Calculated properties

crystal	space group	system	theory	electron affinity χ [eV]
BaZnAsF	No. 129	(101) face, top layer As, then ZnF, from the bulk band edges	r2SCAN	3.61